Computed values

1. magnesium oxide (Fm-3m), Cr dopant on a Mg site, charge +1, spin 3/2, about Oh symmetry, nucleus: O with 1 Cr at 2.02 Å and 5 Mg at 2.12 to 2.21 Å, 2.02 Å from the atom with the most spin, mean of 6 alike: PBEsol on HSE06 geometries isotropic ¹⁷O hyperfine coupling a 1.23 MHz, axial ¹⁷O hyperfine coupling b (A∥ = a + 2b) 1.77 MHz, quadrupole coupling eQVzz/h of ¹⁷O -2.31 MHz, net spin on the atom (in its Voronoi cell) 0.035 electrons
2. monoclinic ZrO2 (P21/c), Al on Zr's site next to Ta on Zr's site, charge +1, spin 1/2, about C1 symmetry, nucleus: O with 3 Zr at 2.04 to 2.19 Å, 2.78 Å from the atom with the most spin: r2SCAN on HSE06 geometries (remark: a lower, rearranged state exists; in a test radical the isotropic part was over 25% off the all-electron value) isotropic ¹⁷O hyperfine coupling a -10.7 MHz, axial ¹⁷O hyperfine coupling b (A∥ = a + 2b) -8.96 MHz
3. m-hafnium oxide, complex formed by an In dopant on a Hf site and a Ta dopant on a Hf site, charge -1, spin 1/2, about C1 symmetry, nucleus: O with 1 Hf at 2.01 Å, 1 Ta at 2.01 Å and 1 In at 2.24 Å, 2.01 Å from the atom with the most spin: DD-PBE0 on HSE06 geometries isotropic ¹⁷O hyperfine coupling a 4.66 MHz, axial ¹⁷O hyperfine coupling b (A∥ = a + 2b) -2.81 MHz, net spin on the atom (in its Voronoi cell) 0.033 electrons
4. α-alumina, Pd dopant on an Al site, charge -2, spin 1/2, about C1 symmetry, nucleus: O with 3 Al at 1.75 to 1.87 Å and 1 Pd at 2.13 Å, 2.13 Å from the atom with the most spin: PBEsol on HSE06 geometries isotropic ¹⁷O hyperfine coupling a -6.65 MHz, axial ¹⁷O hyperfine coupling b (A∥ = a + 2b) -3.94 MHz, quadrupole coupling eQVzz/h of ¹⁷O 1.90 MHz, net spin on the atom (in its Voronoi cell) 0.020 electrons
5. rutile TiO2 (P42/mnm), W on Ti's site, charge 0, spin 1, about Cs symmetry, nucleus: O with 3 Ti at 1.88 to 2.03 Å, 2.03 Å from the atom with the most spin: HSE isotropic ¹⁷O hyperfine coupling a 2.99 MHz, axial ¹⁷O hyperfine coupling b (A∥ = a + 2b) -1.42 MHz, quadrupole coupling eQVzz/h of ¹⁷O 1.33 MHz, field-gradient asymmetry η 0.82, net spin on the atom (in its Voronoi cell) 0.015 electrons, net s spin on the atom (in its PAW sphere) -0.001 electrons
6. beta-gallium oxide, complex formed by a Zn dopant on a Ga site and an O vacancy, charge 0, spin 1/2, on the O site with 3 Ga at a mean 1.91 Å and the Ga site with 6 O at a mean 2.00 Å, about C1 symmetry, nucleus: O with 3 Ga at 1.84 to 1.95 Å, 1.84 Å from the atom with the most spin: PBEsol on HSE06 geometries (remark: this charge is never the stable one) isotropic ¹⁷O hyperfine coupling a -43.7 MHz, axial ¹⁷O hyperfine coupling b (A∥ = a + 2b) -8.55 MHz, quadrupole coupling eQVzz/h of ¹⁷O 6.64 MHz, net spin on the atom (in its Voronoi cell) 0.056 electrons
7. zircon-type hafnium silicate, vanadium dopant on a Hf site, charge 0, spin 1/2, about D2d symmetry, nucleus: O with 1 Si at 1.63 Å, 1 Hf at 2.11 Å and 1 V at 2.17 Å, 2.17 Å from the atom with the most spin, mean of 4 alike: DD-PBE0 on HSE06 geometries isotropic ¹⁷O hyperfine coupling a 6.48 MHz, axial ¹⁷O hyperfine coupling b (A∥ = a + 2b) 3.81 MHz, quadrupole coupling eQVzz/h of ¹⁷O 4.05 MHz, net spin on the atom (in its Voronoi cell) -0.023 electrons
8. cubic yttrium oxide, Zn dopant on an Y site, charge 0, spin 1/2, on the Y site with 6 O at a mean 2.28 Å, about C1 symmetry, nucleus: O with 1 Zn at 2.21 Å and 3 Y at 2.29 to 2.33 Å, 2.95 Å from the atom with the most spin: HSE (remark: a lower, rearranged state exists) isotropic ¹⁷O hyperfine coupling a -6.31 MHz, axial ¹⁷O hyperfine coupling b (A∥ = a + 2b) -7.77 MHz, quadrupole coupling eQVzz/h of ¹⁷O -3.21 MHz, field-gradient asymmetry η 0.16, net spin on the atom (in its Voronoi cell) 0.045 electrons, net s spin on the atom (in its PAW sphere) 0.001 electrons
9. alpha-quartz germanium dioxide, Mg dopant on a Ge site, charge +1, spin 3/2, about C2 symmetry, nucleus: O with 1 Ge at 1.75 Å and 1 Mg at 1.90 Å, 3.06 Å from the atom with the most spin, mean of 2 alike: r2SCAN on HSE06 geometries (remark: a lower, rearranged state exists; the ground state is unsure; in a test radical the isotropic part was over 25% off the all-electron value) isotropic ¹⁷O hyperfine coupling a -17.4 MHz, axial ¹⁷O hyperfine coupling b (A∥ = a + 2b) -23.7 MHz
10. ordered Hf0.5Zr0.5O2 (Pc), Co dopant on a Hf site, polar orthorhombic phase, Hf and Zr in alternate (001) planes, charge +1, spin 1, about C1 symmetry, nucleus: O with 1 Co at 1.88 Å, 1 Hf at 2.14 Å and 2 Zr at 2.15 to 2.30 Å, 1.88 Å from the atom with the most spin: r2SCAN on HSE06 geometries (remark: a lower, rearranged state exists; the ground state is unsure; in a test radical the isotropic part was over 25% off the all-electron value) isotropic ¹⁷O hyperfine coupling a 1.81 MHz, axial ¹⁷O hyperfine coupling b (A∥ = a + 2b) 2.73 MHz
11. low quartz (silica), complex formed by a S dopant on an O site and a Sn dopant on a Si site, charge +1, spin 1/2, about C1 symmetry, nucleus: O with 2 Si at 1.62 to 1.63 Å, 3.02 Å from the atom with the most spin: PBEsol on HSE06 geometries isotropic ¹⁷O hyperfine coupling a -15.2 MHz, axial ¹⁷O hyperfine coupling b (A∥ = a + 2b) -7.62 MHz, quadrupole coupling eQVzz/h of ¹⁷O -4.86 MHz, net spin on the atom (in its Voronoi cell) 0.051 electrons